First-principles data

compound & symmetry & system & functional & remark & result \\
\hline
Cd$_2$ZnS$_3$ & Imm2 & temperature: 300, mass of: S, mass: 79.0 & Boltzmann equation in the hybrid HSE06, with S's mass set to 79 & - & average lattice thermal conductivity at 300 K from the Boltzmann transport equation (HSE06, mass of one element changed) 8.29 W/mK; lattice thermal conductivity along the most conductive direction at 300 K from the Boltzmann transport equation (HSE06, atomic mass of one element changed) 8.64 W/mK; smallest principal value of the HSE06 BTE lattice thermal conductivity tensor at 300 K with the mass of one element artificially altered 7.90 W/mK; lattice thermal conductivity anisotropy ratio κ$_{max}$/κ$_{min}$ at 300 K (BTE, HSE06, one element's mass changed) 1.09; mean lattice thermal conductivity κ$_l$ at 300 K from HSE06 Boltzmann transport, with all elements monoisotopic and one assigned a different mass 8.43 W/mK; average phonon linewidth-to-frequency ratio at 300 K from the HSE06 Boltzmann transport equation with the mass of one element altered 1.42 % \\
SnMo2O8 & P2/c & temperature: 300, mass of: Mo, mass: 183.8 & Boltzmann equation in the hybrid HSE06, with Mo's mass set to 183.8 & - & average lattice thermal conductivity at 300 K from the Boltzmann transport equation (HSE06, mass of one element changed) 5.81 W/mK; lattice thermal conductivity along the most conductive direction at 300 K from the Boltzmann transport equation (HSE06, atomic mass of one element changed) 6.96 W/mK; smallest principal value of the HSE06 BTE lattice thermal conductivity tensor at 300 K with the mass of one element artificially altered 5.00 W/mK; lattice thermal conductivity anisotropy ratio κ$_{max}$/κ$_{min}$ at 300 K (BTE, HSE06, one element's mass changed) 1.39; mean lattice thermal conductivity κ$_l$ at 300 K from HSE06 Boltzmann transport, with all elements monoisotopic and one assigned a different mass 5.90 W/mK; average phonon linewidth-to-frequency ratio at 300 K from the HSE06 Boltzmann transport equation with the mass of one element altered 1.72 % \\
Na$_2$MgGeO$_4$ & Pc & temperature: 300, mass of: Ge, mass: 164.6 & Boltzmann equation in the hybrid HSE06, with Ge's mass set to 164.6 & - & average lattice thermal conductivity at 300 K from the Boltzmann transport equation (HSE06, mass of one element changed) 7.04 W/mK; lattice thermal conductivity along the most conductive direction at 300 K from the Boltzmann transport equation (HSE06, atomic mass of one element changed) 7.89 W/mK; smallest principal value of the HSE06 BTE lattice thermal conductivity tensor at 300 K with the mass of one element artificially altered 6.09 W/mK; lattice thermal conductivity anisotropy ratio κ$_{max}$/κ$_{min}$ at 300 K (BTE, HSE06, one element's mass changed) 1.30; mean lattice thermal conductivity κ$_l$ at 300 K from HSE06 Boltzmann transport, with all elements monoisotopic and one assigned a different mass 7.17 W/mK; average phonon linewidth-to-frequency ratio at 300 K from the HSE06 Boltzmann transport equation with the mass of one element altered 2.00 % \\
Al2SbP & I-42d & temperature: 300, mass of: P, mass: 121.8 & Boltzmann equation in the hybrid HSE06, with P's mass set to 121.8 & - & average lattice thermal conductivity at 300 K from the Boltzmann transport equation (HSE06, mass of one element changed) 59.93 W/mK; lattice thermal conductivity along the most conductive direction at 300 K from the Boltzmann transport equation (HSE06, atomic mass of one element changed) 62.36 W/mK; smallest principal value of the HSE06 BTE lattice thermal conductivity tensor at 300 K with the mass of one element artificially altered 55.07 W/mK; lattice thermal conductivity anisotropy ratio κ$_{max}$/κ$_{min}$ at 300 K (BTE, HSE06, one element's mass changed) 1.13; mean lattice thermal conductivity κ$_l$ at 300 K from HSE06 Boltzmann transport, with all elements monoisotopic and one assigned a different mass 62.02 W/mK; average phonon linewidth-to-frequency ratio at 300 K from the HSE06 Boltzmann transport equation with the mass of one element altered 0.19 % \\
Mg$_2$ZnTe$_3$ & Cc & temperature: 300, mass of: Zn, mass: 24.3 & Boltzmann equation in the hybrid HSE06, with Zn's mass set to 24.3 & - & average lattice thermal conductivity at 300 K from the Boltzmann transport equation (HSE06, mass of one element changed) 12.89 W/mK; lattice thermal conductivity along the most conductive direction at 300 K from the Boltzmann transport equation (HSE06, atomic mass of one element changed) 13.88 W/mK; smallest principal value of the HSE06 BTE lattice thermal conductivity tensor at 300 K with the mass of one element artificially altered 11.78 W/mK; lattice thermal conductivity anisotropy ratio κ$_{max}$/κ$_{min}$ at 300 K (BTE, HSE06, one element's mass changed) 1.18; mean lattice thermal conductivity κ$_l$ at 300 K from HSE06 Boltzmann transport, with all elements monoisotopic and one assigned a different mass 13.42 W/mK; average phonon linewidth-to-frequency ratio at 300 K from the HSE06 Boltzmann transport equation with the mass of one element altered 0.90 % \\
PbZn2SiN4 & Pmn21 & temperature: 300, mass of: Pb, mass: 118.7 & Boltzmann equation in the hybrid HSE06, with Pb's mass set to 118.7 & - & average lattice thermal conductivity at 300 K from the Boltzmann transport equation (HSE06, mass of one element changed) 31.51 W/mK; lattice thermal conductivity along the most conductive direction at 300 K from the Boltzmann transport equation (HSE06, atomic mass of one element changed) 34.08 W/mK; smallest principal value of the HSE06 BTE lattice thermal conductivity tensor at 300 K with the mass of one element artificially altered 26.70 W/mK; lattice thermal conductivity anisotropy ratio κ$_{max}$/κ$_{min}$ at 300 K (BTE, HSE06, one element's mass changed) 1.28; mean lattice thermal conductivity κ$_l$ at 300 K from HSE06 Boltzmann transport, with all elements monoisotopic and one assigned a different mass 32.53 W/mK; average phonon linewidth-to-frequency ratio at 300 K from the HSE06 Boltzmann transport equation with the mass of one element altered 0.77 % \\
CuIn$_2$AsTe$_2$ & I$\bar{4}$m2 & temperature: 300, mass of: Cu, mass: 107.9 & Boltzmann equation in the hybrid HSE06, with Cu's mass set to 107.9 & - & average lattice thermal conductivity at 300 K from the Boltzmann transport equation (HSE06, mass of one element changed) 6.26 W/mK; lattice thermal conductivity along the most conductive direction at 300 K from the Boltzmann transport equation (HSE06, atomic mass of one element changed) 7.03 W/mK; smallest principal value of the HSE06 BTE lattice thermal conductivity tensor at 300 K with the mass of one element artificially altered 4.71 W/mK; lattice thermal conductivity anisotropy ratio κ$_{max}$/κ$_{min}$ at 300 K (BTE, HSE06, one element's mass changed) 1.49; mean lattice thermal conductivity κ$_l$ at 300 K from HSE06 Boltzmann transport, with all elements monoisotopic and one assigned a different mass 6.30 W/mK; average phonon linewidth-to-frequency ratio at 300 K from the HSE06 Boltzmann transport equation with the mass of one element altered 1.77 % \\
Ga4Al2O9 & C2/m & temperature: 300, mass of: Al, mass: 69.7 & Boltzmann equation in the hybrid HSE06, with Al's mass set to 69.7 & - & average lattice thermal conductivity at 300 K from the Boltzmann transport equation (HSE06, mass of one element changed) 16.82 W/mK; lattice thermal conductivity along the most conductive direction at 300 K from the Boltzmann transport equation (HSE06, atomic mass of one element changed) 20.02 W/mK; smallest principal value of the HSE06 BTE lattice thermal conductivity tensor at 300 K with the mass of one element artificially altered 13.92 W/mK; lattice thermal conductivity anisotropy ratio κ$_{max}$/κ$_{min}$ at 300 K (BTE, HSE06, one element's mass changed) 1.44; mean lattice thermal conductivity κ$_l$ at 300 K from HSE06 Boltzmann transport, with all elements monoisotopic and one assigned a different mass 16.92 W/mK; average phonon linewidth-to-frequency ratio at 300 K from the HSE06 Boltzmann transport equation with the mass of one element altered 1.26 % \\
Ba$_2$Cu$_2$ThS$_5$ & C2/m & temperature: 300, grain: 50, mass of: Th, mass: 45.0 & Boltzmann equation in the hybrid HSE06, with Th's mass set to 45 & - & average lattice thermal conductivity at 300 K from the Boltzmann transport equation (HSE06, mass of one element changed) 1.66 W/mK; lattice thermal conductivity along the most conductive direction at 300 K from the Boltzmann transport equation (HSE06, atomic mass of one element changed) 2.34 W/mK; smallest principal value of the HSE06 BTE lattice thermal conductivity tensor at 300 K with the mass of one element artificially altered 1.24 W/mK; lattice thermal conductivity anisotropy ratio κ$_{max}$/κ$_{min}$ at 300 K (BTE, HSE06, one element's mass changed) 1.90; mean lattice thermal conductivity κ$_l$ at 300 K from HSE06 Boltzmann transport, with all elements monoisotopic and one assigned a different mass 1.67 W/mK; average phonon linewidth-to-frequency ratio at 300 K from the HSE06 Boltzmann transport equation with the mass of one element altered 4.22 % \\
K$_4$Hf$_5$O$_{12}$ & P$\bar{3}$m1 & temperature: 300, mass of: K, mass: 156.4 & Boltzmann equation in the hybrid HSE06, with K's mass set to 156.4 & - & average lattice thermal conductivity at 300 K from the Boltzmann transport equation (HSE06, mass of one element changed) 3.56 W/mK; lattice thermal conductivity along the most conductive direction at 300 K from the Boltzmann transport equation (HSE06, atomic mass of one element changed) 3.97 W/mK; smallest principal value of the HSE06 BTE lattice thermal conductivity tensor at 300 K with the mass of one element artificially altered 2.73 W/mK; lattice thermal conductivity anisotropy ratio κ$_{max}$/κ$_{min}$ at 300 K (BTE, HSE06, one element's mass changed) 1.45; mean lattice thermal conductivity κ$_l$ at 300 K from HSE06 Boltzmann transport, with all elements monoisotopic and one assigned a different mass 3.58 W/mK; average phonon linewidth-to-frequency ratio at 300 K from the HSE06 Boltzmann transport equation with the mass of one element altered 2.49 % \\
Sc$_2$GaP & Cmcm & temperature: 300, mass of: P, mass: 57.0 & Boltzmann equation in the hybrid HSE06, with P's mass set to 57 & without scattering by electrons; metallic, and in good metals electrons carry most of the heat; the lattice part leaves out scattering by electrons, so may be too high & average lattice thermal conductivity at 300 K from the Boltzmann transport equation (HSE06, mass of one element changed) 12.91 W/mK; lattice thermal conductivity along the most conductive direction at 300 K from the Boltzmann transport equation (HSE06, atomic mass of one element changed) 17.99 W/mK; smallest principal value of the HSE06 BTE lattice thermal conductivity tensor at 300 K with the mass of one element artificially altered 5.30 W/mK; lattice thermal conductivity anisotropy ratio κ$_{max}$/κ$_{min}$ at 300 K (BTE, HSE06, one element's mass changed) 3.39; mean lattice thermal conductivity κ$_l$ at 300 K from HSE06 Boltzmann transport, with all elements monoisotopic and one assigned a different mass 13.01 W/mK; κ$_L$ along a at 300 K (HSE06 BTE, one element's mass changed) 15.44 W/mK \\
CuNi$_2$TeO$_6$ & P1 & temperature: 300, mass of: Cu, mass: 107.9 & Boltzmann equation in the hybrid HSE06, with Cu's mass set to 107.9 & without scattering by spins & average lattice thermal conductivity at 300 K from the Boltzmann transport equation (HSE06, mass of one element changed) 6.59 W/mK; lattice thermal conductivity along the most conductive direction at 300 K from the Boltzmann transport equation (HSE06, atomic mass of one element changed) 7.53 W/mK; smallest principal value of the HSE06 BTE lattice thermal conductivity tensor at 300 K with the mass of one element artificially altered 5.19 W/mK; lattice thermal conductivity anisotropy ratio κ$_{max}$/κ$_{min}$ at 300 K (BTE, HSE06, one element's mass changed) 1.45; mean lattice thermal conductivity κ$_l$ at 300 K from HSE06 Boltzmann transport, with all elements monoisotopic and one assigned a different mass 6.65 W/mK; κ$_L$ along a at 300 K (HSE06 BTE, one element's mass changed) 7.29 W/mK \\
HfV2O6 & Pbcn & temperature: 300, mass of: Hf, mass: 50.9 & Boltzmann equation in the hybrid HSE06, with Hf's mass set to 50.9 & without scattering by spins & average lattice thermal conductivity at 300 K from the Boltzmann transport equation (HSE06, mass of one element changed) 4.26 W/mK; lattice thermal conductivity along the most conductive direction at 300 K from the Boltzmann transport equation (HSE06, atomic mass of one element changed) 4.83 W/mK; smallest principal value of the HSE06 BTE lattice thermal conductivity tensor at 300 K with the mass of one element artificially altered 3.93 W/mK; lattice thermal conductivity anisotropy ratio κ$_{max}$/κ$_{min}$ at 300 K (BTE, HSE06, one element's mass changed) 1.23; mean lattice thermal conductivity κ$_l$ at 300 K from HSE06 Boltzmann transport, with all elements monoisotopic and one assigned a different mass 4.29 W/mK; κ$_L$ along a at 300 K (HSE06 BTE, one element's mass changed) 3.93 W/mK \\
Ba$_2$ZnAs$_2$ & Ibam & temperature: 300, grain: 20, mass of: As, mass: 121.8 & Boltzmann equation in the hybrid HSE06, with As's mass set to 121.8 & - & average lattice thermal conductivity at 300 K from the Boltzmann transport equation (HSE06, mass of one element changed) 1.28 W/mK; lattice thermal conductivity along the most conductive direction at 300 K from the Boltzmann transport equation (HSE06, atomic mass of one element changed) 1.59 W/mK; smallest principal value of the HSE06 BTE lattice thermal conductivity tensor at 300 K with the mass of one element artificially altered 1.01 W/mK; lattice thermal conductivity anisotropy ratio κ$_{max}$/κ$_{min}$ at 300 K (BTE, HSE06, one element's mass changed) 1.57; mean lattice thermal conductivity κ$_l$ at 300 K from HSE06 Boltzmann transport, with all elements monoisotopic and one assigned a different mass 1.28 W/mK; average phonon linewidth-to-frequency ratio at 300 K from the HSE06 Boltzmann transport equation with the mass of one element altered 2.31 % \\
Ba$_3$Sn$_2$ & P4/mbm & temperature: 300, mass of: Sn, mass: 28.0 & Boltzmann equation in the hybrid HSE06, with Sn's mass set to 28 & without scattering by electrons; metallic, and in good metals electrons carry most of the heat; the lattice part leaves out scattering by electrons, so may be too high & average lattice thermal conductivity at 300 K from the Boltzmann transport equation (HSE06, mass of one element changed) 1.58 W/mK; lattice thermal conductivity along the most conductive direction at 300 K from the Boltzmann transport equation (HSE06, atomic mass of one element changed) 1.62 W/mK; smallest principal value of the HSE06 BTE lattice thermal conductivity tensor at 300 K with the mass of one element artificially altered 1.56 W/mK; lattice thermal conductivity anisotropy ratio κ$_{max}$/κ$_{min}$ at 300 K (BTE, HSE06, one element's mass changed) 1.04; mean lattice thermal conductivity κ$_l$ at 300 K from HSE06 Boltzmann transport, with all elements monoisotopic and one assigned a different mass 1.60 W/mK; κ$_L$ along a at 300 K (HSE06 BTE, one element's mass changed) 1.56 W/mK \\
Na$_6$MgCl$_8$ & Fm$\bar{3}$m & temperature: 300, mass of: Mg, mass: 112.4 & Boltzmann equation in the hybrid HSE06, with Mg's mass set to 112.4 & - & average lattice thermal conductivity at 300 K from the Boltzmann transport equation (HSE06, mass of one element changed) 1.15 W/mK; lattice thermal conductivity along the most conductive direction at 300 K from the Boltzmann transport equation (HSE06, atomic mass of one element changed) 1.15 W/mK; smallest principal value of the HSE06 BTE lattice thermal conductivity tensor at 300 K with the mass of one element artificially altered 1.15 W/mK; lattice thermal conductivity anisotropy ratio κ$_{max}$/κ$_{min}$ at 300 K (BTE, HSE06, one element's mass changed) 1.00; mean lattice thermal conductivity κ$_l$ at 300 K from HSE06 Boltzmann transport, with all elements monoisotopic and one assigned a different mass 1.15 W/mK; average phonon linewidth-to-frequency ratio at 300 K from the HSE06 Boltzmann transport equation with the mass of one element altered 5.67 % \\
LaCoPO (lanthanum cobalt oxyphosphide) & P4/nmm & temperature: 300, mass of: O, mass: 64.0 & Boltzmann equation in the hybrid HSE06, with O's mass set to 64 & without scattering by electrons or spins, k-mesh untested; metallic, and in good metals electrons carry most of the heat; the lattice part leaves out scattering by electrons, so may be too high & average lattice thermal conductivity at 300 K from the Boltzmann transport equation (HSE06, mass of one element changed) 14.72 W/mK; lattice thermal conductivity along the most conductive direction at 300 K from the Boltzmann transport equation (HSE06, atomic mass of one element changed) 19.70 W/mK; smallest principal value of the HSE06 BTE lattice thermal conductivity tensor at 300 K with the mass of one element artificially altered 4.77 W/mK; lattice thermal conductivity anisotropy ratio κ$_{max}$/κ$_{min}$ at 300 K (BTE, HSE06, one element's mass changed) 4.13; mean lattice thermal conductivity κ$_l$ at 300 K from HSE06 Boltzmann transport, with all elements monoisotopic and one assigned a different mass 14.75 W/mK; κ$_L$ along a at 300 K (HSE06 BTE, one element's mass changed) 19.70 W/mK \\
LiLaF4 & I41/a & temperature: 300, mass of: Li, mass: 85.5 & Boltzmann equation in the hybrid HSE06, with Li's mass set to 85.5 & - & average lattice thermal conductivity at 300 K from the Boltzmann transport equation (HSE06, mass of one element changed) 2.86 W/mK; lattice thermal conductivity along the most conductive direction at 300 K from the Boltzmann transport equation (HSE06, atomic mass of one element changed) 3.22 W/mK; smallest principal value of the HSE06 BTE lattice thermal conductivity tensor at 300 K with the mass of one element artificially altered 2.68 W/mK; lattice thermal conductivity anisotropy ratio κ$_{max}$/κ$_{min}$ at 300 K (BTE, HSE06, one element's mass changed) 1.20; mean lattice thermal conductivity κ$_l$ at 300 K from HSE06 Boltzmann transport, with all elements monoisotopic and one assigned a different mass 2.89 W/mK; average phonon linewidth-to-frequency ratio at 300 K from the HSE06 Boltzmann transport equation with the mass of one element altered 4.10 % \\
AgCd$_2$AlS$_4$ & I$\bar{4}$2m & temperature: 300, grain: 20, mass of: Cd, mass: 200.6 & Boltzmann equation in the hybrid HSE06, with Cd's mass set to 200.6 & - & average lattice thermal conductivity at 300 K from the Boltzmann transport equation (HSE06, mass of one element changed) 2.94 W/mK; lattice thermal conductivity along the most conductive direction at 300 K from the Boltzmann transport equation (HSE06, atomic mass of one element changed) 3.03 W/mK; smallest principal value of the HSE06 BTE lattice thermal conductivity tensor at 300 K with the mass of one element artificially altered 2.76 W/mK; lattice thermal conductivity anisotropy ratio κ$_{max}$/κ$_{min}$ at 300 K (BTE, HSE06, one element's mass changed) 1.10; mean lattice thermal conductivity κ$_l$ at 300 K from HSE06 Boltzmann transport, with all elements monoisotopic and one assigned a different mass 2.97 W/mK; average phonon linewidth-to-frequency ratio at 300 K from the HSE06 Boltzmann transport equation with the mass of one element altered 2.27 % \\
sulvanite-type copper tantalum sulfide & - & temperature: 300, mass of: Cu, mass: 16.0 & Boltzmann equation in the hybrid HSE06, with Cu's mass set to 16 & - & average lattice thermal conductivity at 300 K from the Boltzmann transport equation (HSE06, mass of one element changed) 7.88 W/mK; lattice thermal conductivity along the most conductive direction at 300 K from the Boltzmann transport equation (HSE06, atomic mass of one element changed) 7.88 W/mK; smallest principal value of the HSE06 BTE lattice thermal conductivity tensor at 300 K with the mass of one element artificially altered 7.88 W/mK; lattice thermal conductivity anisotropy ratio κ$_{max}$/κ$_{min}$ at 300 K (BTE, HSE06, one element's mass changed) 1.00; mean lattice thermal conductivity κ$_l$ at 300 K from HSE06 Boltzmann transport, with all elements monoisotopic and one assigned a different mass 7.91 W/mK; average phonon linewidth-to-frequency ratio at 300 K from the HSE06 Boltzmann transport equation with the mass of one element altered 2.64 % \\
MgCd$_2$Se$_2$S & Cmc2$_1$ & temperature: 300, mass of: Cd, mass: 200.6 & Boltzmann equation in the hybrid HSE06, with Cd's mass set to 200.6 & - & average lattice thermal conductivity at 300 K from the Boltzmann transport equation (HSE06, mass of one element changed) 4.49 W/mK; lattice thermal conductivity along the most conductive direction at 300 K from the Boltzmann transport equation (HSE06, atomic mass of one element changed) 4.84 W/mK; smallest principal value of the HSE06 BTE lattice thermal conductivity tensor at 300 K with the mass of one element artificially altered 4.23 W/mK; lattice thermal conductivity anisotropy ratio κ$_{max}$/κ$_{min}$ at 300 K (BTE, HSE06, one element's mass changed) 1.15; mean lattice thermal conductivity κ$_l$ at 300 K from HSE06 Boltzmann transport, with all elements monoisotopic and one assigned a different mass 4.58 W/mK; average phonon linewidth-to-frequency ratio at 300 K from the HSE06 Boltzmann transport equation with the mass of one element altered 1.70 % \\
CuAl3Sb2Te2 & P-4m2 & temperature: 300, grain: 20, mass of: Sb, mass: 74.9 & Boltzmann equation in the hybrid HSE06, with Sb's mass set to 74.9 & - & average lattice thermal conductivity at 300 K from the Boltzmann transport equation (HSE06, mass of one element changed) 11.67 W/mK; lattice thermal conductivity along the most conductive direction at 300 K from the Boltzmann transport equation (HSE06, atomic mass of one element changed) 14.01 W/mK; smallest principal value of the HSE06 BTE lattice thermal conductivity tensor at 300 K with the mass of one element artificially altered 6.97 W/mK; lattice thermal conductivity anisotropy ratio κ$_{max}$/κ$_{min}$ at 300 K (BTE, HSE06, one element's mass changed) 2.01; mean lattice thermal conductivity κ$_l$ at 300 K from HSE06 Boltzmann transport, with all elements monoisotopic and one assigned a different mass 11.95 W/mK; average phonon linewidth-to-frequency ratio at 300 K from the HSE06 Boltzmann transport equation with the mass of one element altered 0.76 % \\
ZnHfN2 & P3m1 & temperature: 300, mass of: Zn, mass: 24.3 & Boltzmann equation in the hybrid HSE06, with Zn's mass set to 24.3 & - & average lattice thermal conductivity at 300 K from the Boltzmann transport equation (HSE06, mass of one element changed) 13.84 W/mK; lattice thermal conductivity along the most conductive direction at 300 K from the Boltzmann transport equation (HSE06, atomic mass of one element changed) 14.18 W/mK; smallest principal value of the HSE06 BTE lattice thermal conductivity tensor at 300 K with the mass of one element artificially altered 13.67 W/mK; lattice thermal conductivity anisotropy ratio κ$_{max}$/κ$_{min}$ at 300 K (BTE, HSE06, one element's mass changed) 1.04; mean lattice thermal conductivity κ$_l$ at 300 K from HSE06 Boltzmann transport, with all elements monoisotopic and one assigned a different mass 13.93 W/mK; average phonon linewidth-to-frequency ratio at 300 K from the HSE06 Boltzmann transport equation with the mass of one element altered 2.74 % \\
CuHg$_2$GaS$_4$ & I$\bar{4}$ & temperature: 300, mass of: Hg, mass: 66.0 & Boltzmann equation in the hybrid HSE06, with Hg's mass set to 66 & - & average lattice thermal conductivity at 300 K from the Boltzmann transport equation (HSE06, mass of one element changed) 2.96 W/mK; lattice thermal conductivity along the most conductive direction at 300 K from the Boltzmann transport equation (HSE06, atomic mass of one element changed) 2.99 W/mK; smallest principal value of the HSE06 BTE lattice thermal conductivity tensor at 300 K with the mass of one element artificially altered 2.91 W/mK; lattice thermal conductivity anisotropy ratio κ$_{max}$/κ$_{min}$ at 300 K (BTE, HSE06, one element's mass changed) 1.03; mean lattice thermal conductivity κ$_l$ at 300 K from HSE06 Boltzmann transport, with all elements monoisotopic and one assigned a different mass 2.97 W/mK; average phonon linewidth-to-frequency ratio at 300 K from the HSE06 Boltzmann transport equation with the mass of one element altered 4.10 % \\
ScGaO$_3$ & C2/m & temperature: 300, mass of: Sc, mass: 69.7 & Boltzmann equation in the hybrid HSE06, with Sc's mass set to 69.7 & - & average lattice thermal conductivity at 300 K from the Boltzmann transport equation (HSE06, mass of one element changed) 21.75 W/mK; lattice thermal conductivity along the most conductive direction at 300 K from the Boltzmann transport equation (HSE06, atomic mass of one element changed) 31.75 W/mK; smallest principal value of the HSE06 BTE lattice thermal conductivity tensor at 300 K with the mass of one element artificially altered 15.18 W/mK; lattice thermal conductivity anisotropy ratio κ$_{max}$/κ$_{min}$ at 300 K (BTE, HSE06, one element's mass changed) 2.09; mean lattice thermal conductivity κ$_l$ at 300 K from HSE06 Boltzmann transport, with all elements monoisotopic and one assigned a different mass 21.90 W/mK; average phonon linewidth-to-frequency ratio at 300 K from the HSE06 Boltzmann transport equation with the mass of one element altered 1.08 % \\
MgFeCrO$_4$ & Imma & temperature: 300, mass of: Fe, mass: 300.0 & Boltzmann equation in the hybrid HSE06, with Fe's mass set to 300 & without scattering by spins & average lattice thermal conductivity at 300 K from the Boltzmann transport equation (HSE06, mass of one element changed) 19.86 W/mK; lattice thermal conductivity along the most conductive direction at 300 K from the Boltzmann transport equation (HSE06, atomic mass of one element changed) 21.01 W/mK; smallest principal value of the HSE06 BTE lattice thermal conductivity tensor at 300 K with the mass of one element artificially altered 18.48 W/mK; lattice thermal conductivity anisotropy ratio κ$_{max}$/κ$_{min}$ at 300 K (BTE, HSE06, one element's mass changed) 1.14; mean lattice thermal conductivity κ$_l$ at 300 K from HSE06 Boltzmann transport, with all elements monoisotopic and one assigned a different mass 20.20 W/mK; κ$_L$ along a at 300 K (HSE06 BTE, one element's mass changed) 21.01 W/mK \\
Gd5Y3O12 & I212121 & temperature: 300, mass of: Y, mass: 157.2 & Boltzmann equation in the hybrid HSE06, with Y's mass set to 157.2 & without scattering by spins & average lattice thermal conductivity at 300 K from the Boltzmann transport equation (HSE06, mass of one element changed) 10.41 W/mK; lattice thermal conductivity along the most conductive direction at 300 K from the Boltzmann transport equation (HSE06, atomic mass of one element changed) 10.50 W/mK; smallest principal value of the HSE06 BTE lattice thermal conductivity tensor at 300 K with the mass of one element artificially altered 10.29 W/mK; lattice thermal conductivity anisotropy ratio κ$_{max}$/κ$_{min}$ at 300 K (BTE, HSE06, one element's mass changed) 1.02; mean lattice thermal conductivity κ$_l$ at 300 K from HSE06 Boltzmann transport, with all elements monoisotopic and one assigned a different mass 10.46 W/mK; κ$_L$ along a at 300 K (HSE06 BTE, one element's mass changed) 10.50 W/mK \\
SrZrN$_2$ & R$\bar{3}$m & temperature: 300, mass of: Sr, mass: 40.1 & Boltzmann equation in the hybrid HSE06, with Sr's mass set to 40.1 & - & average lattice thermal conductivity at 300 K from the Boltzmann transport equation (HSE06, mass of one element changed) 5.12 W/mK; lattice thermal conductivity along the most conductive direction at 300 K from the Boltzmann transport equation (HSE06, atomic mass of one element changed) 5.87 W/mK; smallest principal value of the HSE06 BTE lattice thermal conductivity tensor at 300 K with the mass of one element artificially altered 3.63 W/mK; lattice thermal conductivity anisotropy ratio κ$_{max}$/κ$_{min}$ at 300 K (BTE, HSE06, one element's mass changed) 1.62; mean lattice thermal conductivity κ$_l$ at 300 K from HSE06 Boltzmann transport, with all elements monoisotopic and one assigned a different mass 5.15 W/mK; average phonon linewidth-to-frequency ratio at 300 K from the HSE06 Boltzmann transport equation with the mass of one element altered 5.99 % \\
BeCdGe2As4 & I-42m & temperature: 300, mass of: Cd, mass: 24.3 & Boltzmann equation in the hybrid HSE06, with Cd's mass set to 24.3 & - & average lattice thermal conductivity at 300 K from the Boltzmann transport equation (HSE06, mass of one element changed) 27.01 W/mK; lattice thermal conductivity along the most conductive direction at 300 K from the Boltzmann transport equation (HSE06, atomic mass of one element changed) 29.18 W/mK; smallest principal value of the HSE06 BTE lattice thermal conductivity tensor at 300 K with the mass of one element artificially altered 22.66 W/mK; lattice thermal conductivity anisotropy ratio κ$_{max}$/κ$_{min}$ at 300 K (BTE, HSE06, one element's mass changed) 1.29; mean lattice thermal conductivity κ$_l$ at 300 K from HSE06 Boltzmann transport, with all elements monoisotopic and one assigned a different mass 27.81 W/mK; average phonon linewidth-to-frequency ratio at 300 K from the HSE06 Boltzmann transport equation with the mass of one element altered 0.50 % \\
chalcopyrite cadmium silicon arsenide & - & temperature: 300, mass of: Cd, mass: 24.3 & Boltzmann equation in the hybrid HSE06, with Cd's mass set to 24.3 & - & average lattice thermal conductivity at 300 K from the Boltzmann transport equation (HSE06, mass of one element changed) 18.48 W/mK; lattice thermal conductivity along the most conductive direction at 300 K from the Boltzmann transport equation (HSE06, atomic mass of one element changed) 19.17 W/mK; smallest principal value of the HSE06 BTE lattice thermal conductivity tensor at 300 K with the mass of one element artificially altered 17.10 W/mK; lattice thermal conductivity anisotropy ratio κ$_{max}$/κ$_{min}$ at 300 K (BTE, HSE06, one element's mass changed) 1.12; mean lattice thermal conductivity κ$_l$ at 300 K from HSE06 Boltzmann transport, with all elements monoisotopic and one assigned a different mass 18.59 W/mK; average phonon linewidth-to-frequency ratio at 300 K from the HSE06 Boltzmann transport equation with the mass of one element altered 0.63 % \\
AgAlTe$_2$ (silver aluminum telluride) & I$\bar{4}$2d & temperature: 300, grain: 20, mass of: Ag, mass: 6.9 & Boltzmann equation in the hybrid HSE06, with Ag's mass set to 6.9 & - & average lattice thermal conductivity at 300 K from the Boltzmann transport equation (HSE06, mass of one element changed) 4.93 W/mK; lattice thermal conductivity along the most conductive direction at 300 K from the Boltzmann transport equation (HSE06, atomic mass of one element changed) 4.97 W/mK; smallest principal value of the HSE06 BTE lattice thermal conductivity tensor at 300 K with the mass of one element artificially altered 4.84 W/mK; lattice thermal conductivity anisotropy ratio κ$_{max}$/κ$_{min}$ at 300 K (BTE, HSE06, one element's mass changed) 1.03; mean lattice thermal conductivity κ$_l$ at 300 K from HSE06 Boltzmann transport, with all elements monoisotopic and one assigned a different mass 5.05 W/mK; average phonon linewidth-to-frequency ratio at 300 K from the HSE06 Boltzmann transport equation with the mass of one element altered 2.79 % \\
chalcopyrite copper aluminum disulfide & - & temperature: 300, mass of: Al, mass: 114.8 & Boltzmann equation in the hybrid HSE06, with Al's mass set to 114.8 & - & average lattice thermal conductivity at 300 K from the Boltzmann transport equation (HSE06, mass of one element changed) 10.58 W/mK; lattice thermal conductivity along the most conductive direction at 300 K from the Boltzmann transport equation (HSE06, atomic mass of one element changed) 11.46 W/mK; smallest principal value of the HSE06 BTE lattice thermal conductivity tensor at 300 K with the mass of one element artificially altered 10.14 W/mK; lattice thermal conductivity anisotropy ratio κ$_{max}$/κ$_{min}$ at 300 K (BTE, HSE06, one element's mass changed) 1.13; mean lattice thermal conductivity κ$_l$ at 300 K from HSE06 Boltzmann transport, with all elements monoisotopic and one assigned a different mass 10.62 W/mK; average phonon linewidth-to-frequency ratio at 300 K from the HSE06 Boltzmann transport equation with the mass of one element altered 2.52 % \\